First-principles data

[DFT-PBEsol] CaZrHf2O7 (C2): average volume per atom = 15 A^3/atom
[DFT-PBEsol] Ba3Sc2WO9 (P-3m1): direction-averaged hole mass m_h (harmonic mean) = 1.162 m_0, VRH shear modulus G = 88.46 GPa, E_Hill = 220.2 GPa, elastic constant C11 = 261.7 GPa, elastic constant C12 = 84.98 GPa